Simulation summary

WCoAs (P4/nmm)
functional: GGA-PBE
remark: doubtful: it includes the strain energy of another functional's geometry
ΔH_f: 0.2 eV per atom

6H-carborundum
functional: DFT-LDA
ΔH_f: -0.3 eV per atom
measured: formation enthalpy = -65.2 kJ/mol (6H, 298 K)

PtMoSe4 (P3m1)
functional: rev-vdW-DF2
ΔH_f: -0.3 eV per atom

RuPtPdNi (Pmmm)
functional: GGA-PBEsol
ΔH_f: 0.1 eV per atom

Zn2In2O5 (P63/mmc)
functional: GGA-PBE
ΔH_f: -1.4 eV per atom

LuAlO₃ (lutetium orthoaluminate) (R3m, No. 160)
functional: GGA-PBE
ΔH_f: -3.2 eV per atom

PbSn (R-3m, No. 166)
functional: GGA-PBEsol
ΔH_f: 0.0 eV per atom

Rb₂PbSnF₆ (P4/mmm, No. 123)
functional: r²SCAN
ΔH_f: -2.6 eV per atom

SiSn (Pm-3m, No. 221)
functional: PET-OMAD-S (machine-learned potential)
ΔH_f: 0.4 eV per atom

CdHgSTe (P4/mmm, No. 123)
functional: GGA-PBEsol
ΔH_f: -0.2 eV per atom

La₂ScAlO₆ (R-3, No. 148)
functional: GGA-PBEsol
ΔH_f: -3.5 eV per atom

AlGaPAs (I212121)
functional: GGA-PBEsol
ΔH_f: -0.4 eV per atom

Ru3Mo2NiCu2 (C222)
functional: PET-OMat-S (machine-learned potential)
ΔH_f: 0.1 eV per atom

MgZnTe₂ (P-4m2, No. 115)
functional: PBE+D3(BJ)
ΔH_f: -0.6 eV per atom

MnFeRuNi₅ (Pmm2, No. 25)
functional: BLYP
remark: doubtful: it includes the strain energy of another functional's geometry
ΔH_f: 0.0 eV per atom

GaN (gallium mononitride) (P-6m2, No. 187)
functional: r²SCAN
ΔH_f: 0.3 eV per atom
measured: GaN (P63mc): formation enthalpy = -160 kJ/mol